Calculated properties

We ran DFT (r2SCAN) on NaPd3Si2 (space group Imm2) and found that its resistivity at 300 K is 28 μΩ cm. When orthorhombic PbSc3S (space group Pnma) is calculated with DFT (PBEsol), the resistivity at 300 K is 171 μΩ cm. We ran DFT (r2SCAN) on orthorhombic V2B3 (space group Cmcm) and found that its resistivity at 300 K is 13 μΩ cm. When Ti5Ge2C3 (space group R-3m) is calculated with DFT (PBEsol), the resistivity at 300 K is 16 μΩ cm. When ZnIn5S8 (space group F-43m) is calculated with DFT (PBEsol), the resistivity at 300 K is 66 μΩ cm. We ran DFT (r2SCAN) on orthorhombic AuNi2La2 (space group Cmmm) and found that its resistivity at 300 K is 36 μΩ cm. We ran DFT (r2SCAN) on orthorhombic Th3LaSb4 (space group Cmmm) and found that its resistivity at 300 K is 23 μΩ cm. When rhombohedral Al3CuSc2 (space group R-3m) is calculated with DFT (r2SCAN), the resistivity at 300 K is 16 μΩ cm. We ran DFT (PBEsol) on orthorhombic GaEr4S2 (space group Cmcm) and found that its resistivity at 300 K is 80 μΩ cm. When tetragonal Bi4ZnPr2 (space group P-4m2) is calculated with DFT (r2SCAN), the resistivity at 300 K is 22 μΩ cm. We ran DFT (r2SCAN) on monoclinic Nb2Te2Se (space group C2/m) and found that its resistivity at 300 K is 170 μΩ cm. We ran DFT (r2SCAN) on ScNiSi (space group Pnma) and found that its resistivity at 300 K is 37 μΩ cm. We ran DFT (r2SCAN) on orthorhombic Zn5Ni2La (space group Immm) and found that its resistivity at 300 K is 21 μΩ cm. When Ni3RhSi4 (space group Pm) is calculated with DFT (r2SCAN), the resistivity at 300 K is 38 μΩ cm. When cubic Mo3Nb (space group Fm-3m) is calculated with DFT (PBEsol), the resistivity at 300 K is 6 μΩ cm. When Hf2Se3 (space group Cc) is calculated with DFT (PBEsol), the resistivity at 300 K is 102 μΩ cm.